{"formula": "corundum-type In2O3", "sg": "R-3c", "xc": "r²SCAN+rVV10", "shear modulus [GPa]": 69, "modulus of elasticity in tension [GPa]": 183, "measured": "In2O3 (phase not stated): Young's modulus = 160.03 GPa (film, 298 K, crystallised by plasma bombardment at -800 V bias, on glass, 30 nm indentation depth, nanoindentation)"}
{"formula": "MnNi6Zn", "sg": "P4/mmm, No. 123", "case": "j: 0.2, double counting: fixed, bands: pbesol, kelvin: 600", "xc": "PBEsol+DMFT at 600 K with J = 0.2 eV and a fixed double counting", "minimum of the magnetic-ion character at the VBM and at the CBM (DMFT, 0 if gapless or if the gap is set by a wide band) [%]": 0.00}
{"formula": "Ra4Hf3O10", "sg": "I4/mmm", "xc": "r²SCAN", "shear modulus [GPa]": 73, "modulus of elasticity in tension [GPa]": 185}
{"formula": "KNaS2O7", "sg": "P-1, No. 2", "xc": "HSE", "calculated Eg (direct) [eV]": 7.70}
{"formula": "TiIn", "sg": "P4/mmm, No. 123", "xc": "r²SCAN", "site magnetic moment (max.) [μB]": 0.82, "μ0M [T]": 0.00, "abs((N_↑ − N_↓)/(N_↑ + N_↓)) at EF [%]": 0.00, "energetic preference for ferromagnetism over the lowest-lying alternative ordering [meV per magnetic atom]": -17}
{"formula": "Hf3GeO8", "sg": "I-42m", "case": "(001) surface", "xc": "r²SCAN", "surface energy σ [J/m^2]": 1.38}
{"formula": "(10-11) α-titanium aluminium carbide 312 surface", "xc": "r²SCAN", "surface energy σ [J/m^2]": 2.31}
{"formula": "scheelite-type strontium tungsten oxide", "xc": "G0W0 from r²SCAN", "calculated direct–fundamental quasiparticle gap difference (G₀W₀, electron–hole interaction neglected) [eV]": 0.00}
{"formula": "LiSi2N3", "sg": "Cmc21, No. 36", "xc": "r²SCAN", "magnetic moment per atom [μB/atom]": 0.00}
{"formula": "orthorhombic silicon(IV) sulfide", "xc": "rev-vdW-DF2", "magnetic moment per atom [μB/atom]": 0.00}
{"formula": "(10-13) 19H-carborundum surface", "xc": "r²SCAN", "remark": "may be polar", "surface energy σ [J/m^2]": 3.59, "measured": "SiC (hexagonal, P63mc): mean surface energy = 3 J/m²"}
{"formula": "Ag2HgTeBr2", "sg": "Cmc21", "xc": "r²SCAN", "density [g cm⁻³]": 6.36, "energy above the lowest-energy combination of other phases [meV atom⁻¹]": 16, "cohesive energy (E_coh) [eV per atom]": 2.23}